DFT results

Within r2SCAN+rVV10, ZrTiTe4 (P2/m) (remark: doubtful) is found to have a density of states within about 0.2 eV of the Fermi level of 0.306 states/eV per atom. Within GFN1-xTB (tight binding), GeSiC (Imm2, No. 44) (-1.5% uniaxial strain along [100]) is found to have a density of states within about 0.2 eV of the Fermi level of 0.105 states/eV per atom, an energy relative to the unstrained cell of 2.374 meV/atom and a uniaxial stress, positive in tension of -2.614 GPa. ordered Pt₃In₀.₅Al₀.₅ (P4/mmm, No. 123) was studied in HSE06 hybrid DFT, where its density of states within about 0.2 eV of the Fermi level equals 0.570 states/eV per atom, its shear modulus (Hill average) equals 79.60 GPa, its Young's modulus (Hill average) equals 214.3 GPa, its elastic constant C11 equals 313.4 GPa, its elastic constant C12 equals 198.4 GPa and its elastic constant C13 equals 186.9 GPa. Within DFT (PBEsol), Ag₄Si (I4̄2m, No. 121) is found to have a density of states within about 0.2 eV of the Fermi level of 0.123 states/eV per atom, a shear modulus (Hill average) of 28.86 GPa, a Young's modulus (Hill average) of 79.25 GPa, an elastic constant C11 of 112.2 GPa, an elastic constant C12 of 94.46 GPa and an elastic constant C13 of 93.16 GPa. Nb2ZrC3 (Immm) was studied in HSE06 hybrid DFT, where its density of states within about 0.2 eV of the Fermi level equals 0.262 states/eV per atom. Within r2SCAN meta-GGA, InAl3AsBi3 (R3m) is found to have a density of states within about 0.2 eV of the Fermi level of 0.044 states/eV per atom. Within r2SCAN+D3(BJ), Zn4Si (I-42m) (on the lattice of Au4Si) is found to have a density of states within about 0.2 eV of the Fermi level of 0.329 states/eV per atom. Within AM05, Ba₂IrZnN (P4/mmm, No. 123) (+2% uniaxial strain along [110]) is found to have a density of states within about 0.2 eV of the Fermi level of 0.453 states/eV per atom, an energy relative to the unstrained cell of 0.815 meV/atom and a uniaxial stress, positive in tension of 0.549 GPa.